Computed values

tetragonal MgCa₂NSb in P4/mmm by MS1 → volume per atom 21 Å³ per atom